DFT results

Compound; Symmetry; Case; Functional; Remark; Result
RuCl2(CO)3_ads on ruthenium (0001); -; -; detailed balance with unit sticking on optB88-vdW//rev-vdW-DF2; "the same calculation in rev-vdW-DF2 missed its lab check on binding energies; some starts fell apart, so it may be short-lived"; "desorption rate constant at 200 °C, log10(k/s⁻¹) -32.5; desorption rate constant at 300 °C, log10(k/s⁻¹) -23.7; desorption rate constant at 400 °C, log10(k/s⁻¹) -17.7"
α-cristobalite SiO2(101) with 4.9 single silanols per nm², then modified (added HCl: 3.7 per nm²); -; recoil ejection of HCl from the surface, kick along the outward normal to the group HCl as a whole, which has no covalent bonds to the surface and whose Cl is outermost, 1.63 nm² cell at 0 K; r2SCAN molecular dynamics; not checked against measurements; "threshold recoil energy 0.73 eV; threshold recoil energy normalized to the frozen-atom removal energy 0.95"
a-InGaZnO4; -; "Ga atom (bonded to 4 O; 2.46 Å from the defect) at interstitial H (charge -1; as a hydroxyl; nearest metals Ga at 2.5 Å, Ga at 2.7 Å, In at 2.8 Å, Ga at 3.2 Å and Zn at 3.2 Å)"; r2SCAN meta-GGA; "such values missed their lab check; a learned potential made the glass; it may ionize in a larger cell; metals trap two of the electrons, and in HSE06 such forms are almost never as stable as charge +1; includes a lasting rearrangement of the glass"; "gallium-71 quadrupolar coupling C_Q 14.3 MHz; asymmetry parameter of the nuclear quadrupole interaction 0.55"
freestanding (001)-oriented tetragonal HfO2 (P42/nmc) thin film with a thickness of 7 cation layers; -; orientation given in the axes of a 3.6 × 3.6 × 5.2 Å cell, both faces clean; r2SCAN+rVV10; "the same calculation in HSE06 missed its lab check; the k-mesh can miss a band edge"; ionization energy from the bulk VBM averaged over both surfaces 8.34 eV
vapor-phase conversion of Si(CH3)3(N(CH3)2) to SiH(CH3)2(N(CH3)2) through ligand exchange with AlH3 (coproduct AlH2(CH3)); -; -; ωB97X-D3(BJ); -; "bond length r(Si–C) (reactant 1, reacting bond) 1.87 Å; Mayer bond index for the Si-C bond that reacts in the first reactant 1.13; atomic charge of Si in the first reactant from Hirshfeld population analysis 0.41 e; second reactant's reacting Al–H bond length 1.59 Å; second-reactant Mayer bond order for the Al–H bond that undergoes reaction 0.95; aluminum partial charge in reactant 2 (Hirshfeld scheme) 0.49 e"
hydroxylated α-Al2O3(0001) surface with 15.3 bridging OH groups per nm²; -; "S atom (in CH3O3S; bonded to 3 O and C; accepting 2 H bonds from O) of the adsorbed product of the step OH* + MeSO3H → O3SMe* + H2O, θ = 0.73 nm⁻²"; r2SCAN+rVV10; the product may have lower forms; "distance from S to its nearest bonded O neighbour 1.45 Å; longest S-O bond distance 1.52 Å; r(S-C) 1.76 Å; shortest H-bond length H···A (accepted from O) 2.58 Å; height relative to the topmost heavy atom of the surface before adsorption 1.8 Å"
Si dangling bond bonded to two O atoms and one Si atom near the interface between SiO2 and Si(001) in model 2; -; 0.9 Å deep in a-SiO2, measured from interface 1; HISS; "one site in one model; one charge is only metastable; the defect moves or rebonds away from this site; a nearby site is lower; a lower state of another sort isn't counted; the same calculation in HSE06 missed its lab check"; "thermodynamic transition level ε(+1/0) relative to the Si valence band maximum 1.96 eV; thermodynamic transition level ε(+1/-1) relative to the Si valence band maximum 1.82 eV"
ordered Hf0.5Zr0.5O2; Pc; point defect v_Zr, net spin moment: 1 μB for charge -1, 0 μB for charge -2; HSE06 hybrid DFT; "the carrier changes its orbital on the way; the host also self-traps holes; such barriers missed their lab check, and real ones can be far lower"; Marcus barrier height for hole trapping at the defect with charge -2 0.02 eV
isolated Au(ads) at step B (triangular microfacet) of Cu(111); -; -; r2SCAN+rVV10; this method missed its lab check on barriers; "diffusion barrier for hops on the terrace above the step 0.057 eV; diffusion barrier for hopping along the lower step edge 0.446 eV; step-descent barrier by hopping, from the upper step edge 0.446 eV; Ehrlich–Schwoebel barrier for hopping (step-descent saddle energy minus terrace saddle energy) 0.326 eV; Eex for descent of the step (from the upper edge) 0.196 eV; excess energy of the exchange-descent transition state over the terrace-diffusion transition state 0.076 eV"
Cu in the symmetric tilt Σ3(111)/[1-10] GB of fcc Al; -; on an Al site at a distance of 2.3 Å from the grain boundary plane, 1 solute atom per 0.83 nm² of boundary; r2SCAN meta-GGA; this method missed its lab check; ΔE_seg (bulk Al substitutional reference, negative = exothermic segregation) 0.05 eV
amorphous Si3N4 surface with 4.3 NH2 nm⁻² and 4.3 NH nm⁻²; -; "MoO2Cl2 adsorbed on a full inhibitor layer of benzotriazole (bound by benzotriazole + NH2* → C6H4N3* + NH3; 3.4 per nm²), less one molecule per cell,, A = 1.16 nm² per cell"; optB88-vdW//r2SCAN+rVV10; "not checked against measurements; one patch of a glass that a learned potential made; the slab has a lower form"; adsorption energy of the intact molecule, negative when bound -1.28 eV
gaseous Htriaz⁻; -; doublet, anion of: 1,3-diisopropyltriazene; ωB97X-D3(BJ); "more diffuse functions might bind the anion more; the ion is at best metastable"; "highest Hirshfeld spin population on one N atom that bears no H 0.45; sum of Hirshfeld atomic spin populations over the NH group 0.04"
gas-phase Ge(OH)3 fragmentation yielding Ge(OH)2 and OH; -; -; CCSD(T)//ωB97X-D3(BJ); not checked against measurements; energy required to break the bond at T = 0 K 2.08 eV
AlH(CH3)2F* dissociation into AlH(CH3)F* and CH3* on the Al/Ir-terminated IrAl(110) surface; -; -; rev-vdW-DF2; -; "length of the breaking Al-C bond in the transition state 3.39 Å; imaginary frequency of the transition state (magnitude, rigid slab) 197 cm^-1; net Bader charge of the adsorbate at the transition state -0.06 e; ZPE(TS) − ZPE(reactant state) -0.08 eV"
clean Si0.5Ge0.5(100) with the p(2×2) buckled-dimer reconstruction; -; recoil ejection of Ge from the surface, kick along the outward normal to the Ge atom, which has 1 Ge-Ge and 2 Ge-Si bonds to the surface and lies 0.01 Å below the highest atom, 1.22 nm² cell at 0 K; r2SCAN meta-GGA; -; "length of its Ge-Ge bond to the surface (before the kick) 2.52 Å; mean length of its Ge-Si bonds to the surface (before the kick) 2.48 Å"
MoCl4 on Mo(110) with 10.7 preadsorbed NH per nm²; -; in-plane cell area 1.12 nm²; rev-vdW-DF2; "the layer rearranges into a higher form than its reference, and a lower one may exist; an adsorbed state may be short-lived"; "net adsorbate charge (Bader partitioning of the electron density) -1.11 e; work function shift upon adsorption 1.72 eV; ω_max of the adsorbate (harmonic) 321 cm^-1"
free pair of neutral lithium and technetium atoms; -; different orbitals for different spins, lowest state found; scalar-relativistic ωB97M-V; unlike r2SCAN's; "net number of unpaired spins at a separation of 0.1 Å 0.00; net number of unpaired spins at a separation of 0.125 Å 0.00; net number of unpaired spins at a separation of 1.4 Å 2; net number of unpaired spins at a separation of 1.5 Å 2"
missing oxygen atom in amorphous In-Ga-Zn oxide with In, Ga and Zn in the atomic ratio 4:2:3; -; 168-atom model no. 6, EF = E_CBM, chemical potential from ½O2; HSE06 (relaxed in HSE06); "a learned potential made the glass; not checked against measurements; corrected for the glass's own relaxation"; E_f at the most stable site (q = +2) 2.06 eV
single Ni atom on freestanding pristine monolayer TiS2 in the 1T phase; -; TS for passing through the sheet; r2SCAN+rVV10; -; "atom–sheet distance, measured from the sheet's mid-plane 0.17 Å; QB(Ni) 0.08 e; Hirshfeld-partitioned spin magnetization on Ni 0.00 Bohr magnetons; total spin magnetic moment 0 Bohr magnetons; shortest Ni–S interatomic distance 2.06 Å; shortest Ni–Ti interatomic distance 2.28 Å"
Ce-doped t-ZrO2 (P42/nmc, 37.5% Ce on cation sites); -; σ = 0, single SQS configuration, Zr20Ce12O64; DFT (PBEsol); the same calculation in r2SCAN+rVV10 missed its lab check; "average clamped static dielectric constant 44.4; lowest eigenvalue of the clamped static dielectric tensor 29.8; middle eigenvalue of the static dielectric tensor at fixed strain 46.7; largest principal static dielectric constant at fixed strain 56.7"
amorphous phase of In-Ga-Zn-O with 5:1:6 cation stoichiometry; -; O atom (bonded to 2 In and 2 Zn at 1.99 to 2.29 Å), no defects, quench #1; LAK on r2SCAN geometries; "such values missed their lab check; a learned potential made the glass"; ¹⁷O NMR quadrupolar coupling parameter C_Q -2.52 MHz
amorphous In-Ga oxide (In:Ga = 1:1); -; "H atom (neighbours In at 1.95 Å (which has 5 O); nearest O at 2.05 and 2.26 Å) with the most spin in its sphere at interstitial H (charge 0; as H on metal; nearest metals In at 1.9 Å, Ga at 2.3 Å, In at 2.5 Å, Ga at 2.9 Å and In at 3.1 Å)"; r2SCAN meta-GGA; "a learned potential made the glass; the structure isn't a minimum in HSE06; this form is never the stable one in HSE06"; "¹H a_iso 955 MHz; principal value of A(¹H) with the smallest magnitude 949 MHz; intermediate-magnitude principal value of the ¹H hyperfine tensor 955 MHz; largest-magnitude principal value of the ¹H hyperfine tensor 960 MHz"
orthorhombic HfO2(100) film on an amorphous Al2O3 substrate; -; "Al atom (bonded to 5 O at 1.81 to 1.97 Å; 2.3 Å into the amorphous Al2O3 from the interface) in a stack"; r2SCAN ΔSCF on HSE06 geometries; "atoms' shifts narrowly missed their lab check; one small model of the interface; the frozen core made Al's shifts 12% off in test molecules"; Al 2p core-electron binding energy shift (ΔCEBE), with the a-Al2O3 interior average set to zero 0.55 eV
amorphous phase of In-Ga-Zn-O with 2:1:2 cation stoichiometry; -; "H atom (neighbours Ga at 1.74 Å (which has 4 O), Ga at 1.76 Å (4 O); nearest O at 2.35 and 2.40 Å) at interstitial H (charge -1; as H on metal; nearest metals Ga at 1.7 Å, Ga at 1.8 Å, In at 2.7 Å, Zn at 3.0 Å and Ga at 3.3 Å)"; LAK on r2SCAN geometries; "such values missed their lab check, which had only other elements; a learned potential made the glass; usually not the lowest form at this charge"; "²H C_Q -0.046 MHz; asymmetry parameter of the nuclear quadrupole interaction 0.85"